Q: What does r²SCAN give for the (0 1 0) Ag2Mg10Y surface (Fmmm) (YMg2 termination above 2 Mg)?
A: The work function is 3.49 eV.

Task: estimate the r²SCAN result for the (1 0 0) Pd5B2 surface (C2/c) (Pd termination above B).
Answer: work function 4.14 eV

Task: estimate the r²SCAN result for the (001) surface of rorisite (CaClF) (P4/nmm) (ending in Cl over Ca, from the bulk band edges).
Answer: E_vac − E_VBM 8.41 eV

Task: estimate the r2SCAN with HSE06 band edges result for a Pr_La center in AlBeLa3S7 (P6_3) (remark: 4f levels left out).
Answer: charge-state transition level (0/+) referenced to the VBM 0.01 eV and charge-state transition level (0/+) under the CBM 3.00 eV

Q: What does r2SCAN+rVV10 with HSE06 band edges give for Te vacancy in Nb3TeI7 (P3m1) (in equilibrium with the phases into which the crystal would decompose)?
A: The formation energy with the Fermi level at midgap is 2.47 eV.

Task: estimate the r²SCAN result for the N_O-Zr_Ga complex in β-Ga2O3.
Answer: charge-state transition level (+/2+) referenced to the VBM 0.34 eV and charge-state transition level (0/+) referenced to the VBM 0.96 eV

Task: estimate the r2SCAN with HSE06 band edges result for a V_N center in ordered Ga0.5Al0.5N (Pmc2_1) (at (0.5, 0.34, 0.87) on the 2b Wyckoff position) (remark: further charges may be stable).
Answer: no. of unpaired electrons for defect charge +3 0.00, no. of unpaired electrons for defect charge +2 1, no. of unpaired electrons for defect charge +1 0.00, no. of unpaired electrons for defect charge 0 1 and no. of unpaired electrons for defect charge -1 0.00

Task: estimate the r2SCAN+rVV10 with HSE06 band edges result for a H_i center in Bi3O2S3 (I4/mmm).
Answer: charge-state transition level (0/+) referenced to the VBM 0.84 eV and charge-state transition level (0/+) under the CBM 0.00 eV

Q: What does r²SCAN give for the (0 0 1) CuTbS2 surface (P2_1/c) (a half-occupied layer of S termination above Cu, from the bulk band edges) (remark: 4f levels left out)?
A: The E_vac − E_VBM is 5.42 eV.

Task: estimate the DD-RSH-CAM result for a H_i center in SmRbO2 (R-3m) (remark: 4f levels left out).
Answer: charge-state transition level (-/+) referenced to the VBM 4.77 eV and charge-state transition level (-/+) under the CBM 1.75 eV

Q: What does r2SCAN with HSE06 band edges give for a V_Ge center in MgGe2O5 (P-1) (site multiplicity 2, Wyckoff letter i, coordinates 0.31, 0.68, 0.76) (remark: further charges may be stable)?
A: The charge-state transition level (+/2+) referenced to the VBM is 1.54 eV, the charge-state transition level (+/2+) under the CBM is 3.12 eV, the charge-state transition level (0/+) referenced to the VBM is 1.68 eV, the charge-state transition level (0/+) under the CBM is 2.99 eV, the charge-state transition level (3-/0) referenced to the VBM is 2.47 eV and the charge-state transition level (3-/0) under the CBM is 2.19 eV.

Task: estimate the r2SCAN+rVV10 with HSE06 band edges result for a F_O center in C8H13CdCl2N5O4 (P-1) (2i, frac. coords. 0.22 0.92 0.41, atomic μ fixed by the host's decomposition phases) (remark: further charges may be stable).
Answer: formation energy with the Fermi level at midgap 2.03 eV